DFT results

compound & system & theory & remark & initial-state C 1s binding-energy shift caused by the defect (mean over 2 atoms 3.2 Å from the defect's centre) [eV] \\
\hline
SiO$_2$/4H-SiC(11$\bar{2}$0) interface & C vacancy (charge 0; 6.9 Å into the 4H-SiC from the interface; nearest its centre are Si at 1.8 Å, Si at 1.8 Å and Si at 1.8 Å) in a stack & PBEsol on HSE06 geometries & atoms' shifts narrowly missed their lab check; one small model of the interface & -0.06 \\